Simulation summary

[DFT-r2SCAN] MgCuP in #186 (remark: without LO-TO splitting): highest phonon wavenumber at q = 0 (without LO–TO splitting) = 323 cm-1